DFT results

| Compound | Symmetry | Case | Theory | Ionization energy [eV] | experiment |
|---|---|---|---|---|---|
| Ta2O5 | Cmmm | (010) surface, 6.5 Å film | PBE0@PBE | 7.19 | - |
| Na2PS3 | C2/m | (110) surface, 11.1 Å film | DFT (LDA) | 4.82 | - |
| Li3Bi | - | (0001) film, about 8 Å thick, with Na for the outermost Li | PBEsol+D3(BJ) | 1.97 | - |
| w-BN | P63mc, hexagonal | (11-20) facet, 8.9 Å film | DFT-PBEsol | 6.68 | - |
| rhombohedral Pb2CGe | R3m, rhombohedral | (11-20) facet, 4.0 Å film | DFT-PBEsol | 4.47 | - |
| trigonal ordered Ge0.25Si0.75 | P3m1, trigonal | (11-20) facet, 7.7 Å film, hydrogen-capped | DFT-PBE | 4.81 | - |
| rhombohedral perovskite LaGaO3 | - | (11-20) facet, 8.3 Å film | PBEsol+D3 | 6.19 | - |
| hexagonal ZnTiO3 | - | (11-20) facet, 7.6 Å film | DFT-PBE | 6.95 | - |
| zinc-blende GaN | F-43m | (110) surface, 11.3 Å film | WC | 5.78 | GaN (P63mc): ionisation energy 7.5 eV (p-type; sum of electron affinity and band gap) |
| 2H-InAs | - | (11-20) facet, 10.7 Å film | r2SCAN+D3(BJ) | 5.25 | InAs (F-43m): ionisation energy 5.31 eV (photothreshold) |
| orthorhombic GaAl2NAs2 | Imm2, orthorhombic | (100) facet, 5.7 Å film | DFT (LDA) | 5.29 | - |
| InScO3 | R3c | (11-20) surface, 8.2 Å film | DFT-PBE | 6.54 | - |